an O vacancy near the interface of amorphous SiO2 on amorphous InGaZnO4, 2.2 Å into the amorphous InGaZnO4 from interface 1
functional: HISS
remark: one site in one model; the glass itself may hold the carrier; a lower structure may be missing; the same calculation in HSE06 missed its lab check
transition level above valence band of amorphous InGaZnO4 (+2/0): 3.15 eV